r2SCAN+rVV10 with independent particles and G0W0's gap, at 480 nm gives spinel MgSc2Se4 in Fd-3m (gap: G0W0, wavelength: 480, thickness: 500) a refractive index n at 480 nm (below the direct band gap) of 2.69 and a birefringence at 480 nm (if below the direct band gap) of 0.000.